DFT results

We ran r²SCAN on an O atom (bonded to 1 In and 2 Ga at 1.86 to 2.20 Å) in amorphous InGaZnO4 (cooled at 3 K/ps) (defect-free, quenched sample 7) (remark: such values missed their lab check; a learned potential made the glass) and found that its ¹⁷O C_Q is 5.74 MHz and its EFG asymmetry parameter η is 0.48.